Computed values

Compound; Functional; Remark; Magnetization M [μB per atom]
double perovskite Sr₂NdTaO₆; DFT-r2SCAN; 4f moments left out; 0.00